formula	theory	remark	log10 of the rate constant in cm³ molecule⁻¹ s⁻¹ (100 °C, high-pressure limit)	log10 of the rate constant in cm³ molecule⁻¹ s⁻¹ (200 °C, high-pressure limit)	log10 of the rate constant in cm³ molecule⁻¹ s⁻¹ (300 °C, high-pressure limit)	log10 of the rate constant in cm³ molecule⁻¹ s⁻¹ (400 °C, high-pressure limit)
gas-phase abstraction Ti(N(CH3)2)2Cl2 + CH3 → Ti(CH3NCH2)(N(CH3)2)Cl2 + CH4	transition-state theory with Eckart tunneling on ωB97M-V//ωB97X-D3(BJ)	not checked against measurements	-17.9	-17.0	-16.4	-15.9
protolytic elimination of CH4 from AlH2(CH3) + H2 to form AlH3 in the gas phase	transition-state theory with Eckart tunneling on PBE0-D3(BJ)//ωB97X-D3(BJ)	the same calculation in ωB97M-V missed its lab check on rates	-24.9	-22.4	-20.6	-19.4